DFT results

With rev-vdW-DF2, we obtain for h-BN [P63/mmc] (-0.8% uniaxial strain along [11-20]) (remark: doubtful: the cell may not be fully relaxed) a hole eff. mass (directional harmonic avg.) of 0.938 m0.
With PBE, we obtain for orthorhombic Al1 Ga1 N3 Sc1 [Imm2, No. 44] a hole eff. mass (directional harmonic avg.) of 0.484 m0.
With PBEsol, we obtain for rhombohedral Hf1 O6 Sn1 Zn2 [R3, No. 146] (remark: doubtful) a hole eff. mass (directional harmonic avg.) of 4.112 m0.
Calculations on SbTiNbO6 [P-1] with r2SCAN yield a hole eff. mass (directional harmonic avg.) of 1.089 m0.
With PBE, we obtain for rhombohedral Al1 Bi1 O6 Sc2 [R3, No. 146] (+2.25% [11-20]/[0001] shear strain) (remark: doubtful: the result may have an error that comes from the set-up or the analysis) a hole eff. mass (directional harmonic avg.) of 3.661 m0.
Calculations on InGa3O6 [Cm] with PW91 (remark: doubtful) yield a hole eff. mass (directional harmonic avg.) of 3.735 m0.
Calculations on orthorhombic Hf1 O6 Pb2 Sn1 [Pmm2, No. 25] with PBE (remark: doubtful) yield a hole eff. mass (directional harmonic avg.) of 0.849 m0.
With r2SCAN, we obtain for alpha-Cs3Sb2Cl9 [P321, No. 150] a hole eff. mass (directional harmonic avg.) of 0.860 m0.